Simulation summary

When the model's only S atom bonded to three Mo and one Hf in the monolayer MoS2 in a stack of monolayer MoS$_2$ capped with amorphous HfO$_2$ is calculated with PBEsol on HSE06+D3(BJ) geometries (remark: atoms' shifts narrowly missed their lab check; one small model of the interface), the initial-state S 2p binding-energy shift (relative to the mean line inside the monolayer MoS2) is 0.30 eV.